With PBEsol on HSE06 geometries, we obtain for the (Hf$_{Al}$–Mg$_{Al}$) defect complex in θ-aluminum(III) oxide in C2/m (charge +1, spin 1/2, on the Al site with 6 O at a mean 1.93 Å and the Al site with 6 O at a mean 1.93 Å, about C1 symmetry, nucleus: O with 3 Al at 1.77 to 1.87 Å, 2.6 Å from the atom with the most spin) (remark: HSE06, which gave the structure, may spread the hole too far) a ¹⁷O isotropic hyperfine coupling constant of -8.13 MHz, an axial component of the ¹⁷O hyperfine tensor, (A∥ − A$_{iso}$)/2 of -13.1 MHz, an electric quadrupole interaction constant eQV_zz/h of O-17 of 2.92 MHz and a spin density integrated over the atom's Voronoi cell of 0.082 electrons.

With PBEsol on HSE06 geometries, we obtain for Sc on Hf's site next to Ta on Hf's site in HfZrO4 in Pc (polar orthorhombic phase, Hf and Zr in alternate (001) planes, charge +1, spin 1/2, about C1 symmetry, nucleus: O with 2 Hf at 2.04 to 2.22 Å and 1 Zr at 2.15 Å, 2.56 Å from the atom with the most spin) a ¹⁷O isotropic hyperfine coupling constant of -10.8 MHz, an axial component of the ¹⁷O hyperfine tensor, (A∥ − A$_{iso}$)/2 of -22.4 MHz, an electric quadrupole interaction constant eQV_zz/h of O-17 of 1.88 MHz and a spin density integrated over the atom's Voronoi cell of 0.143 electrons.

Calculations on Ca on Y's site next to Ge on Y's site in cubic Y2O3 in Ia-3 (charge +2, spin 1, on the Y site with 6 O at a mean 2.28 Å and the Y site with 6 O at a mean 2.28 Å, about C1 symmetry, nucleus: O with 1 Ge at 1.78 Å, 2 Y at 2.46 to 2.64 Å and 1 Ca at 2.68 Å, 3.08 Å from the atom with the most spin) with r2SCAN on HSE06 geometries (remark: in a test radical the isotropic part was over 25% off the all-electron value) yield a ¹⁷O isotropic hyperfine coupling constant of -5.22 MHz and an axial component of the ¹⁷O hyperfine tensor, (A∥ − A$_{iso}$)/2 of -5.30 MHz.

With r2SCAN on HSE06 geometries, we obtain for the (Mg$_{Hf}$–Si$_{Hf}$) defect complex in monoclinic hafnium(IV) oxide (charge -1, spin 1/2, about C1 symmetry, nucleus: O with 1 Si at 1.72 Å and 1 Hf at 2.20 Å, with the most spin) (remark: this charge is never the stable one; in a test radical the isotropic part was over 25% off the all-electron value) a ¹⁷O isotropic hyperfine coupling constant of -93.6 MHz and an axial component of the ¹⁷O hyperfine tensor, (A∥ − A$_{iso}$)/2 of -84.0 MHz.